Calculated properties

InGeSb₂ in R3̄m (lattice parameters set to InSnSb₂ values) was studied in LAK, where its D(E) averaged from about 0.2 eV below to about 0.2 eV above E_F equals 0.644 states/eV per atom and its average v_F equals 8.612 10⁵ m/s.
Within DFT-PBEsol, ScTiPd₄Al₂ in P4/mmm is found to have a D(E) averaged from about 0.2 eV below to about 0.2 eV above E_F of 0.587 states/eV per atom.
Within rVV10, RbTaSI₄ in C2 is found to have a Debye temperature from elastic wave velocities of 141.2 K.
Hf₂ZrSe₄Te₂ in P3m1 (under 1 GPa) was studied in mBEEF, where its calculated band-gap energy equals 0.00 eV.
Rb3TeF in Pm-3m (+1% biaxial strain in the (001) plane) was studied in DFT (LDA), where its strain energy per atom equals 0.965 meV/atom and its mean in-plane stress σ_∥ (positive = tensile) equals 0.545 GPa.
Sr3WO6 in C2/m was studied in PET-OMat-S (machine-learned potential), where its incompressibility equals 103 GPa.
Within DFT-r2SCAN, CdZn₃Te₃Se in Pmm2 is found to have an E_f of -0.60 eV atom⁻¹.
Si₂CGe in P4̄m2 was studied in DFT (LDA), where its average volume per atom equals 14.6 Å^3/atom.